Computed values

Crystal	Space group	Theory	Enthalpy of formation [eV/atom]
K6Gd4O9	P2/m	DFT (r2SCAN)	-2.6